Calculated properties

With PBE, we obtain for Na2Li2Ba3SrH12 (P-4m2) a mixing enthalpy with respect to Fm-3m NaLiBa2H6 and Fm-3m NaLiSr2H6 of 3.010 meV per atom.